DFT results

transition-state theory on HSE06-D3(BJ)//r²SCAN+rVV10 run on H-passivated Ge(110), reaction AsH3(g) + H* → AsH2* + H2(g) (exchange with a surface group; the two bonds swap partners) at a surface Ge atom, 1.36 nm² supercell (remark: not checked against measurements) finished: log10(rate/s⁻¹) per free site from the gas at 1 Torr, 300 °C = -12.1, log10(rate/s⁻¹) per free site from the gas at 1 Torr, 400 °C = -9.8, log10(rate/s⁻¹) per free site from the gas at 1 Torr, 500 °C = -8.1, lg(k/s⁻¹), adsorbed state → TS, at 300 °C = -4.4, lg(k/s⁻¹), adsorbed state → TS, at 400 °C = -2.0
transition-state theory on r²SCAN+rVV10 run on 2×1-reconstructed clean Si(001), reaction SiH2Cl2(g) → SiHCl2* + H* (dissociative adsorption; SiHCl2 goes to the C atom and H to the Si atom) at the two atoms of one dimer (bare Si and bare C), 2.36 nm² supercell (remark: this method missed its lab check on barriers) finished: log10(rate/s⁻¹) per free site from the gas at 1 Torr, 400 °C = 2.8, log10(rate/s⁻¹) per free site from the gas at 1 Torr, 600 °C = 2.5, log10(rate/s⁻¹) per free site from the gas at 1 Torr, 800 °C = 2.4, log10(rate/s⁻¹) per free site from the gas at 1 Torr, 1000 °C = 2.3, lg(k/s⁻¹), adsorbed state → TS, at 400 °C = 10.1, lg(k/s⁻¹), adsorbed state → TS, at 600 °C = 10.5
transition-state theory on ωB97M-V//r²SCAN+rVV10 run on H-terminated Si(001)-(2×1) under −3.0% in-plane strain, reaction SiH4(g) + H* → SiH3* + H2(g) (exchange with a surface group; the molecule's Si atom gives one of its own H atoms to the leaving group, and takes the surface's) at a surface Si atom, 2.22 nm² supercell (remark: not checked against measurements) finished: log10(rate/s⁻¹) per free site from the gas at 1 Torr, 400 °C = -11.8, log10(rate/s⁻¹) per free site from the gas at 1 Torr, 600 °C = -7.7, log10(rate/s⁻¹) per free site from the gas at 1 Torr, 800 °C = -5.1, log10(rate/s⁻¹) per free site from the gas at 1 Torr, 1000 °C = -3.3
transition-state theory on HSE06-D3(BJ)//r²SCAN+rVV10 with a CCSD(T) cluster correction run on otherwise H-passivated Si(110) surface, reaction SiHCl3(g) → SiHCl2* + Cl* (dissociative adsorption) at two bonded surface atoms (bare Ge and bare Ge), 1.25 nm² supercell (remark: r2SCAN+rVV10 missed its lab check on barriers) finished: log10(rate/s⁻¹) per free site from the gas at 1 Torr, 400 °C = -0.3, log10(rate/s⁻¹) per free site from the gas at 1 Torr, 600 °C = 0.0, log10(rate/s⁻¹) per free site from the gas at 1 Torr, 800 °C = 0.3, log10(rate/s⁻¹) per free site from the gas at 1 Torr, 1000 °C = 0.5, lg(k/s⁻¹), adsorbed state → TS, at 400 °C = 7.8, lg(k/s⁻¹), adsorbed state → TS, at 600 °C = 8.7
transition-state theory on rev-vdW-DF2//r²SCAN+rVV10 run on β-Si₃N₄(0001) functionalized with 6.0 NH₂ and 6.0 NH per square nanometer, reaction N-SiH2(NEt2)* + N → N-SiH2(NEtCHMe)* + NH (hydrogen abstraction by a radical; following N-H* + SiH2(NEt2)2 → N-SiH2(NEt2)* + HNEt2; the grafted Si is bonded to one NH of the surface), cell area 1.50 nm² (remark: not checked against measurements) finished: log10(r/s⁻¹) per free site from the gas at 1 Torr and 100 °C = 4.1, log10(r/s⁻¹) per free site from the gas at 1 Torr and 200 °C = 4.3, log10(r/s⁻¹) per free site from the gas at 1 Torr and 300 °C = 4.5, log10(r/s⁻¹) per free site from the gas at 1 Torr and 400 °C = 4.6
transition-state theory on RPBE//r²SCAN+rVV10 run on otherwise H-passivated Si(001)-2×1 surface, reaction SiH2Cl2(g) → SiH2Cl* + Cl* (dissociative adsorption; SiH2Cl goes to the As atom and Cl to the Si atom) at the two atoms of one dimer (bare Si and bare As), 2.36 nm² supercell (remark: r2SCAN+rVV10 missed its lab check on barriers; a barrierless path may exist; a lower path may exist) finished: log10(rate/s⁻¹) per free site from the gas at 1 Torr, 400 °C = -8.1, log10(rate/s⁻¹) per free site from the gas at 1 Torr, 600 °C = -5.8, log10(rate/s⁻¹) per free site from the gas at 1 Torr, 800 °C = -4.4, log10(rate/s⁻¹) per free site from the gas at 1 Torr, 1000 °C = -3.4
transition-state theory on rev-vdW-DF2//r²SCAN+rVV10 run on α-cristobalite SiO2(101) with 4.9 single silanols per nm², reaction O-SiMe2(NMe2)* + H2O → O-SiMe(NMe2)(OH)* + CH4 (co-reactant's ligand exchange; following O-H* + SiMe2(NMe2)2 → O-SiMe2(NMe2)* + HNMe2; the grafted Si is bonded to one O of the surface), 1.63 nm² cell (remark: r2SCAN+rVV10 missed its lab check on barriers; a higher saddle may lie on the way) finished: log10(rate/s⁻¹) per free site from the gas at 1 Torr, 100 °C = -19.5, log10(rate/s⁻¹) per free site from the gas at 1 Torr, 200 °C = -15.0, log10(rate/s⁻¹) per free site from the gas at 1 Torr, 300 °C = -12.0, log10(rate/s⁻¹) per free site from the gas at 1 Torr, 400 °C = -9.9, lg(k/s⁻¹), adsorbed state → TS, at 100 °C = -17.1, lg(k/s⁻¹), adsorbed state → TS, at 200 °C = -10.8
transition-state theory on rev-vdW-DF2//r²SCAN+rVV10 run on otherwise H-covered Si(001)-2×1, with one Sn atom in the nearest like top site that isn't bonded to the site, reaction Si2H6(g) → SiH3* + SiH3* (dissociative adsorption) at the two atoms of one dimer (bare Si and bare Si), 2.36 nm² cell (remark: r2SCAN+rVV10 missed its lab check on barriers) finished: log10(rate/s⁻¹) per free site from the gas at 1 Torr, 400 °C = 1.1, log10(rate/s⁻¹) per free site from the gas at 1 Torr, 600 °C = 1.4, log10(rate/s⁻¹) per free site from the gas at 1 Torr, 800 °C = 1.6, log10(rate/s⁻¹) per free site from the gas at 1 Torr, 1000 °C = 1.8, lg(k/s⁻¹), adsorbed state → TS, at 400 °C = 9.2, lg(k/s⁻¹), adsorbed state → TS, at 600 °C = 10.0
transition-state theory on rev-vdW-DF2//r²SCAN+rVV10 run on H-passivated GaN(0001), reaction AlCl3(g) + H* → AlCl2* + HCl(g) (exchange with a surface group; the molecule's Cl atom bonds to the surface group's H atom, and the rest of the molecule stays on the surface) at a surface Ga atom, three-quarters of the surface atoms H-terminated, A = 1.05 nm² per cell (remark: not checked against measurements; the products lie above the transition state) finished: log10(rate/s⁻¹) per free site from the gas at 1 Torr, 700 °C = 3.3, log10(rate/s⁻¹) per free site from the gas at 1 Torr, 900 °C = 3.0, log10(rate/s⁻¹) per free site from the gas at 1 Torr, 1100 °C = 2.7, log10 of the rate constant in s⁻¹ from an intermediate at 700 °C = 7.0, log10 of the rate constant in s⁻¹ from an intermediate at 900 °C = 8.0, log10 of the rate constant in s⁻¹ from an intermediate at 1100 °C = 8.7
transition-state theory on r²SCAN+rVV10 run on otherwise H-covered Si(001)-2×1, reaction Si2H6(g) → SiH3* + SiH3* (dissociative adsorption; SiH3 goes to the P atom and SiH3 to the Si atom) at the two atoms of one dimer (bare Si and bare P), 2.36 nm² cell (remark: this method missed its lab check on barriers) finished: log10(rate/s⁻¹) per free site from the gas at 1 Torr, 400 °C = 1.3, log10(rate/s⁻¹) per free site from the gas at 1 Torr, 600 °C = 1.7, log10(rate/s⁻¹) per free site from the gas at 1 Torr, 800 °C = 1.9, log10(rate/s⁻¹) per free site from the gas at 1 Torr, 1000 °C = 2.1, lg(k/s⁻¹), adsorbed state → TS, at 400 °C = 9.0, lg(k/s⁻¹), adsorbed state → TS, at 600 °C = 9.8
transition-state theory on HSE06-D3(BJ)//r²SCAN+rVV10 run on bare a-Al₂O₃, ligand transfer O* + CCl4 → O-CCl3* + Cl*, which hands Cl to a top Al atom (originally bonded to 3 O), 1.11 nm² supercell (remark: not checked against measurements; one patch of a glass that a learned potential made) finished: log10(rate/s⁻¹) per free site, from the gas at 1 Torr and 150 °C = 0.7, log10(rate/s⁻¹) per free site, from the gas at 1 Torr and 250 °C = 0.9, log10(rate/s⁻¹) per free site, from the gas at 1 Torr and 350 °C = 1.1, log10 of the rate coefficient in s⁻¹ for crossing the activation barrier from the adsorbed state, 150 °C = 3.9, log10 of the rate coefficient in s⁻¹ for crossing the activation barrier from the adsorbed state, 250 °C = 5.6, log10 of the rate coefficient in s⁻¹ for crossing the activation barrier from the adsorbed state, 350 °C = 6.8
transition-state theory on HSE06-D3(BJ)//r²SCAN+rVV10 run on clean m-HfO₂(1̄11), etch step NF3(g) → F (on 1 Hf) + NF2 (on 1 Hf) (NF3 breaking its N-F bond), 1.31 nm² supercell (remark: not checked against measurements) finished: log10(rate/s⁻¹) per free site, from the gas at 1 Torr and 25 °C = -6.9, log10(rate/s⁻¹) per free site, from the gas at 1 Torr and 250 °C = -2.9, log10(rate/s⁻¹) per free site, from the gas at 1 Torr and 600 °C = -0.6, log10 of the rate coefficient in s⁻¹ for crossing the activation barrier from the adsorbed state, 25 °C = -1.4, log10 of the rate coefficient in s⁻¹ for crossing the activation barrier from the adsorbed state, 250 °C = 4.9, log10 of the rate coefficient in s⁻¹ for crossing the activation barrier from the adsorbed state, 600 °C = 8.2